Simulation summary

With r²SCAN, we obtain for CuGa2PS2 [I-4m2] (+1.5% uniaxial strain along [001]) a volume of 19.3 Å³ per atom.